DFT results

[MACE-MPA-0 (machine-learned potential)] ordered Na0.75Li0.25VO3 (space group C2): cell volume per atom = 14.7 Å³/atom
[PBEsol] ordered Sc0.5In0.5N (space group R-3m), +1.2% in-plane biaxial strain, (0001)-oriented (pseudocubic {111}): lattice parameter along the a axis = 3.291 angstrom, lattice constant c = 15.46 angstrom
[PBEsol] TaC, slab cut parallel to the (110) plane, around 8 Å in thickness: density of states within about 0.2 eV of the Fermi energy = 0.353 states/eV per atom
[LAK] Mg2AsCl (11-20) (space group R3m), 6.5 Å thick film: CBM depth below vacuum = 3.68 eV
[HSE06@PBE] CsGeBr2Cl (0 1 0) (space group Cm), 8.0 Å thick film: computed Eg (direct) = 3.976 eV
[rigid-ion Morse (force field)] BaSr2Zr2SnO9 (space group Cmmm): VRH shear modulus G = 97.62 GPa, Young's modulus E in the Hill approximation = 246.1 GPa, highest Γ-point phonon frequency of the simulation cell = 910.7 cm-1, Poisson's ratio νH in the Hill approximation = 0.260, vL (polycrystal) = 7.151 km/s, vt (polycrystal) = 4.071 km/s
[PET-OMat-S (machine-learned potential)] Cr2BaAs2 (1 0 1) (space group I4/mmm), 7.8 Å thick film (remark: not the ground state): surface energy per unit area = 0.87 J/m2
[r²SCAN] ordered Ga0.2Al0.8P (space group Imm2), neutral P antisite on the Al site (site 2 of 2), supercell of 30 atoms: mean outward relaxation of the nearest neighbours around the defect = 0.042 angstrom, maximum host-atom displacement Δr_max = 0.053 angstrom
[PBE+D3(BJ)] ordered Si0.5Ge0.5O2 (1 0 0) (space group P-421m), 8.7 Å thick film: computed Eg = 2.80 eV
[PBE] ordered AlAs0.25P0.25Sb0.5 (space group P-42m): cell volume per atom = 26.1 Å³/atom
[MACE-MPA-0 (machine-learned potential)] ordered YSc0.5In0.5N2 (space group Cm): bulk modulus B0 = 155 GPa
[r²SCAN] Al2Ni (0 0 1) (space group Immm), 8.0 Å thick film: density of states within about 0.2 eV of the Fermi energy = 0.512 states/eV per atom
[r2SCAN+rVV10] Sb2STe2 (space group R3m), two-dimensional crystal, 1 monolayer (remark: doubtful): CBM depth below vacuum = 4.00 eV
[PBE+D3(BJ)] ordered W0.5Mo0.5SSe (space group Cm): lattice parameter along the a axis = 12.59 angstrom, cell length b = 3.221 angstrom, lattice constant c = 11.14 angstrom, calculated density = 7.455 g cm⁻³, mean NN distance = 2.441 angstrom, cell angle beta (conventional cell) = 98.27 °
[PBEsol] AlIn2As2Sb (space group P3m1): bulk modulus B0 = 54 GPa
[PBE] WCoP (0 0 1) (space group Pnma), 10.1 Å thick film: density of states within about 0.2 eV of the Fermi energy = 0.638 states/eV per atom
[PBE] Pb2Pd (space group I4/mcm): lattice parameter along the a axis = 7.012 angstrom, lattice constant c = 5.935 angstrom, calculated density = 11.85 g cm⁻³, mean NN distance = 3.000 angstrom, shortest interatomic distance = 2.967 angstrom [experiment: a = 6.849, c = 5.833 Å (CuAl2 type, X-ray diffraction)]
[PBE] W2Ta, slab cut parallel to the (10-10) plane, film thickness ~8 Å, {211}-oriented with respect to the parent cubic axes: lattice parameter along the a axis = 2.793 angstrom, cell length b = 4.550 angstrom, mean NN distance = 2.617 angstrom, height difference Δz between the highest and lowest atoms = 6.189 angstrom
[r²SCAN] Pt3Ni2La (space group Cmmm) (remark: doubtful: it includes the strain energy of another functional's geometry): ΔE_mix vs. P6/mmm LaNi5 and P6/mmm LaPt5 = -71.76 meV/atom
[PBE] CoSi2 (11-20) (space group P-3m1), 5.6 Å thick film: density of states within about 0.2 eV of the Fermi energy = 0.844 states/eV per atom
[SevenNet-l3i5 (machine-learned potential)] ZrHf6N7 (space group C2/m): E_form = -1.78 eV atom⁻¹
[PBE+D3(BJ)] InTe (space group P63/mmc), two-dimensional crystal, thickness of 2 layers: mean NN distance = 2.824 angstrom, height difference Δz between the highest and lowest atoms = 14.39 angstrom, average interlayer spacing = 8.793 angstrom
[r²SCAN] Hf2CSn MAX phase (space group P63/mmc), Zr dopant on a Hf site, with 25% zirconium: density of states within about 0.4 eV of the Fermi energy = 0.338 states/eV per atom
[r²SCAN] WMoSeTe3 (space group P3m1), Br substituting for Se, 1 in 4 (remark: doubtful: it includes the strain energy of another functional's geometry): ΔE_sub = 0.94 eV